Calculated properties

[r2SCAN] monoclinic gallium oxide, defect pair of sulfur substituting for oxygen and carbon substituting for oxygen: binding energy (C_O^0 + S_O^0 ⇌ (C_O-S_O)^0, > 0 is attractive) = 1.32 eV